DFT results

formula & symmetry & functional & result \\
\hline
C14 LaOs$_2$ & - & r2SCAN & E$_f$ -0.1 eV/atom \\
Ba$_2$CaWN$_4$ & Fddd & r²SCAN shifted to the HSE06 gap & refractive index n along [100] at λ = 589 nm 2.50; b-axis refractive index at 589 nm 2.57; index of refraction along c at a wavelength of 589 nm 2.47 \\
C$_{13}$H$_{14}$N$_4$O$_4$ & P$\bar{1}$ & r²SCAN+rVV10 & electron effective mass m$_n$* (density of states) 8.1 m₀; effective density of states for electrons at room temperature 5.8e+20 cm⁻³; energy of the next conduction band above the lowest one 0.10 eV; hole mass 10 m₀; DOS effective mass m*$_{DOS}$ (holes) 7.8 m₀; valence-band effective DOS at room temperature 5.5e+20 cm⁻³ \\
CuAl$_2$CrTi$_2$S$_8$ & Cm & r2SCAN & Ti 3d-band center vs. E$_F$ (occupied states) -3.04 eV; S 3p PDOS per atom integrated over occupied states 4.7; S 3p-band center vs. E$_F$ (occupied states) -4.35 eV \\
Fe$_2$Rh$_3$Cu & P$\bar{3}$m1 & r2SCAN & cell volume per atom 13 Å^3/atom \\
orthorhombic Ba2CoO6Ta & Immm, #71 & HSE06 & largest sphere-integrated Co moment magnitude 3.14 μB; largest sphere-integrated O moment magnitude 0.11 μB \\
BaPd$_3$In$_5$ & Cmcm & r2SCAN & N_5d(E$_F$) of Ba in states/(eV·Ba atom) 0.49; N_4d(E$_F$) of Pd in states/(eV·Pd atom) 0.20; N_5s(E$_F$) of In in states/(eV·In atom) 0.067; N_5p(E$_F$) of In in states/(eV·In atom) 0.42 \\
Ti6RuTe2 & P-62m & r2SCAN & real permittivity ε′ at 633 nm -1.2; imaginary part of the dielectric function at 633 nm 23 \\